Calculated properties

a shorted capacitor of polar (Pca21) HfO2 (111) between Ru(0001) electrodes, 6 cation planes thick, hcp Ru strained to fit the film, abrupt single-domain model, polarization counted from cubic fluorite, with 1/2 N added for each outermost cation at its top interface by TASK on r2SCAN+rVV10 geometries (remark: not checked against measurements; such voltages were far off in lab checks, mostly with the wrong sign) -> built-in potential V_bi (n-type Schottky barrier at the top electrode minus that at the bottom, at D = 0) 0.28 V
shorted capacitor of wurtzite Al₀.₆₇Sc₀.₃₃N (0001) on Mo(110) and under Al(111), 8 cation planes thick, ordered alloy with zigzag chains of the rarer cation, bcc Mo and fcc Al strained to fit the film, abrupt single-domain model by r2SCAN+rVV10 (remark: not checked against measurements; an electrode reconstructed; such voltages were far off in lab checks, mostly with the wrong sign) -> built-in potential V_bi (n-type Schottky barrier at the top electrode minus that at the bottom, at D = 0) -0.18 V
(001)-oriented polar orthorhombic ZrO₂ (space group Pca2_1) between short-circuited (110)-oriented tungsten electrodes, 8 cation planes thick, bcc W strained to fit the film, abrupt single-domain model, polarization counted from cubic fluorite, with 1 O removed for each outermost cation at its top interface by RPBE on r2SCAN+rVV10 geometries (remark: not checked against measurements; such voltages were far off in lab checks, mostly with the wrong sign) -> built-in potential V_bi (n-type Schottky barrier at the top electrode minus that at the bottom, at D = 0) -0.72 V
polar orthorhombic Hf₀.₅Zr₀.₅O₂(001) thin film (space group Pca2_1) with silicon-terminated CoSi₂(001) top and bottom electrodes shorted together, 8 cation planes thick, ordered alloy, fluorite-type CoSi2 strained to fit the film, abrupt single-domain model, polarization counted from cubic fluorite, with 1/2 F added for each outermost cation at its top interface by RPBE on r2SCAN+rVV10 geometries (remark: not checked against measurements; the electrode is strained by up to 5.1%; an electrode reconstructed; such voltages were far off in lab checks, mostly with the wrong sign) -> built-in potential V_bi (n-type Schottky barrier at the top electrode minus that at the bottom, at D = 0) -0.01 V
(0001)-oriented wurtzite Al₀.₆₇Sc₀.₃₃N between short-circuited titanium-terminated TiN(111) electrodes, 8 cation planes thick, ordered alloy with zigzag chains of the rarer cation, rock-salt TiN strained to fit the film, abrupt single-domain model, with W in place of the metal of the electrode's first plane at its top interface by r2SCAN+rVV10 (remark: not checked against measurements; the electrode is strained by up to 5.6%; an electrode reconstructed; such voltages were far off in lab checks, mostly with the wrong sign) -> built-in potential V_bi (n-type Schottky barrier at the top electrode minus that at the bottom, at D = 0) -0.10 V
(111)-oriented polar orthorhombic ZrO₂ (space group Pca2_1) between short-circuited (0001)-oriented ruthenium electrodes, 6 cation planes thick, hcp Ru strained to fit the film, abrupt single-domain model, polarization counted from cubic fluorite, with 1/2 O removed for each outermost cation at its top interface by PBEsol on r2SCAN+rVV10 geometries (remark: not checked against measurements; such voltages were far off in lab checks, mostly with the wrong sign) -> built-in potential V_bi (n-type Schottky barrier at the top electrode minus that at the bottom, at D = 0) -0.22 V
(001)-oriented polar orthorhombic Hf₀.₅Zr₀.₅O₂ (space group Pca2_1) between short-circuited (110)-oriented tungsten electrodes, 8 cation monolayers, ordered alloy, bcc W epitaxially strained to the film, abrupt interfaces, single domain, cubic fluorite reference for P, N added at the top interface (added atoms per outermost cation = 1/2) by PBEsol on r2SCAN+rVV10 geometries (remark: not checked against measurements; such voltages were far off in lab checks, mostly with the wrong sign) -> built-in potential V_bi (n-type Schottky barrier at the top electrode minus that at the bottom, at D = 0) 0.04 V
parallel-plate capacitor of wurtzite-type Al₀.₆₇Sc₀.₃₃N(0001) with both Mo(110) plates grounded, 8 cation planes thick, ordered alloy with zigzag chains of the rarer cation, bcc Mo strained to fit the film, single domain, with Mg in place of all the outermost cations at its top interface by PBEsol on r2SCAN+rVV10 geometries (remark: not checked against measurements; an interface reacted; such voltages were far off in lab checks, mostly with the wrong sign) -> built-in potential V_bi (n-type Schottky barrier at the top electrode minus that at the bottom, at D = 0) 0.23 V
parallel-plate capacitor of wurtzite-type Al₀.₆₇Sc₀.₃₃N(0001) with both Pt(111) plates grounded, 8 cation planes thick, ordered alloy with zigzag chains of the rarer cation, fcc Pt strained to fit the film, abrupt single-domain model, with Ta in place of the metal of the electrode's first plane at its top interface by PBEsol on r2SCAN+rVV10 geometries (remark: not checked against measurements; an electrode reconstructed; such voltages were far off in lab checks, mostly with the wrong sign) -> built-in potential V_bi (n-type Schottky barrier at the top electrode minus that at the bottom, at D = 0) -0.67 V
zero-bias junction of FE Hf₀.₅Zr₀.₅O₂(001) (Pca2_1) with O-terminated RuO₂(100) on both sides, 8 cation planes thick, ordered alloy, rutile RuO2 strained to fit the film, abrupt single-domain model, polarization counted from cubic fluorite, with 1 O removed for each outermost cation at its top interface by r2SCAN+rVV10 (remark: not checked against measurements; an electrode reconstructed; sensitive to spin; such voltages were far off in lab checks, mostly with the wrong sign) -> built-in potential V_bi (n-type Schottky barrier at the top electrode minus that at the bottom, at D = 0) -0.48 V
polar orthorhombic Hf₀.₅Zr₀.₅O₂(111) thin film (space group Pca2_1) with rhodium (111) top and bottom electrodes shorted together, 6 cation planes thick, ordered alloy, fcc Rh strained to fit the film, abrupt single-domain model, polarization counted from cubic fluorite, with 1/2 O removed and 1/2 N added for each outermost cation at its top interface by RPBE on r2SCAN+rVV10 geometries (remark: not checked against measurements; such voltages were far off in lab checks, mostly with the wrong sign) -> built-in potential V_bi (n-type Schottky barrier at the top electrode minus that at the bottom, at D = 0) -0.27 V
(001)-oriented polar orthorhombic ZrO₂ (space group Pca2_1) between short-circuited (110)-oriented molybdenum electrodes, 8 cation planes thick, bcc Mo strained to fit the film, abrupt single-domain model, polarization counted from cubic fluorite, with 1/2 O removed and 1/2 F added for each outermost cation at its top interface by LDA on r2SCAN+rVV10 geometries (remark: not checked against measurements; such voltages were far off in lab checks, mostly with the wrong sign) -> built-in potential V_bi (n-type Schottky barrier at the top electrode minus that at the bottom, at D = 0) 0.06 V
zero-bias junction of FE Hf₀.₅Zr₀.₅O₂(001) (Pca2_1) with Ti-terminated TiN(111) on both sides, 8 cation planes thick, ordered alloy, rock-salt TiN strained to fit the film, single domain, polarization counted from cubic fluorite, with Sn in place of all the outermost cations at its top interface by LDA on r2SCAN+rVV10 geometries (remark: not checked against measurements; an interface reacted; such voltages were far off in lab checks, mostly with the wrong sign) -> built-in potential V_bi (n-type Schottky barrier at the top electrode minus that at the bottom, at D = 0) 1.56 V